Task: estimate the DFT-PBE result for MgCd₂Zn₃O₆ (P3m1, trigonal).
Answer: formation enthalpy -1.5 eV atom⁻¹